At the r2SCAN+rVV10 level, CdBrI (#156) (remark: doubtful: it includes the strain energy of another functional's geometry) shows a ΔH<sub>f</sub> of -1.08 eV per atom.

According to PBE, MgNiF<sub>4</sub>(100) (#65) (slab thickness = 6.6 Å) has an E<sub>vac</sub> − E<sub>CBM</sub> of 6.37 eV.